Simulation summary

With r²SCAN on a learned potential's paths, we obtain for O migration by the vacancy mechanism in rhombohedral BaTiO3 (R3m) (charge: -2, path: the easiest) a migration barrier of 0.60 eV. Calculations on diffusion of interstitial Zn in zinc-blende boron nitride (doubly positive) with CCSD(T) embedded in RPA+ (remark: this method missed its lab check) yield an Em (3D) of 1.58 eV. Calculations on diffusion of interstitial Au in monoclinic zirconia (triply positive) with RPA+ on HSE06's orbitals (remark: this method missed its lab check) yield a migration barrier in the (1 0 0) plane of 3.84 eV. With r²SCAN, we obtain for the In–vacancy pair moving on the Cd sublattice in zinc-blende cadmium telluride (singly negative) an Em (3D) of 1.29 eV and a highest solute-jump saddle-point energy Esp of 1.29 eV. With RPA+ on r²SCAN's orbitals, we obtain for diffusion of interstitial Ar in diamond-cubic carbon (net charge 0) (remark: At the highest saddle the closed shell isn't the lowest electronic state) an Em (3D) of 2.71 eV. Calculations on Hf migration by the interstitial mechanism in BeO (P63mc) (wurtzite, charge +4) with HSE06 yield a migration barrier in the (0 0 1) plane of 2.02 eV. Calculations on Ba vacancy hopping in monoclinic Ti6Ba2O13 (C2/m) (ion charge: 2, path: the easiest) with HSE06 on a learned potential's paths yield a migration barrier of 2.91 eV. Calculations on diffusion of interstitial In in fluorite-type calcium fluoride (triply positive) with r²SCAN (remark: r2SCAN's barrier changed by -0.52 eV from the smaller supercell to the larger, so it may not be converged in the cell's size; In r2SCAN a form with the displaced host atom further from the guest, or the host further rearranged, lies up to 0.4 eV below the lowest compact form; The lowest form's or the saddle's largest moves, in the smaller cell and then in HSE06, add up to over 0.8 Å, so HSE06's value is less sure) yield an Em (3D) of 2.23 eV. With RPA+ on r²SCAN's orbitals, we obtain for the Mg–vacancy pair moving on the Hf sublattice in monoclinic hafnium oxide (net charge -6) (remark: The guest and the vacancy have formal charges of one sign, so they may repel, and be kept together only by the definition; this method missed its lab check) a migration energy along the [0 0 1] direction of 2.13 eV. Calculations on H migration by the interstitial mechanism in TiO2 (rutile, charge +1) with RPA+ on r²SCAN's orbitals (remark: The test that the top is a first-order saddle didn't settle; this method missed its lab check) yield a migration energy along the [0 0 1] direction of 0.78 eV. Calculations on the Ga–vacancy pair moving on the Mg sublattice in rock-salt magnesium oxide (singly negative) with HSE06 yield an Em (3D) of 2.01 eV and a highest solute-jump saddle-point energy Esp of 1.91 eV. Calculations on diffusion of interstitial Ga in rutile germanium dioxide (triply positive) with r²SCAN yield a migration energy along [0 0 1] of 0.38 eV and an upper bound to the energy barrier for migration in three dimensions of 2.36 eV. Calculations on diffusion of interstitial Al in ordered zinc-blende Si0.5Ge0.5 (singly positive) with CCSD(T) embedded in RPA+ (remark: At the highest saddle the closed shell isn't the lowest electronic state; If the spin changes on the way, to 2 unpaired electrons, the barrier in r2SCAN could be as low as 1.22 eV; HSE06's gap at that k-point is only 0.37 eV in one structure, and the RPA is unsure at small gaps; The program warned of gap_may_close; The region's orbitals weren't clearly set apart from the rest in both structures, so the two regions may not be alike; The program warned of embedding_orbital_count_uncertain and gap_may_close) yield an Em (3D) of 1.28 eV. With r²SCAN, we obtain for diffusion of interstitial Ca in α-quartz silica (doubly positive) a migration energy along [0 0 1] of 0.31 eV and an upper bound to the energy barrier for migration in three dimensions of 1.40 eV. With r²SCAN on a learned potential's paths, we obtain for Sr vacancy hopping in orthorhombic NbSr5N5 (Pbcm) (ion charge: 2, path: the easiest) a migration barrier of 1.00 eV. With HSE06, we obtain for diffusion of interstitial Ni in β-gallium oxide (singly positive, unpaired electrons: 1) (remark: this method missed its lab check) a migration energy along the [0 1 0] direction of 0.08 eV.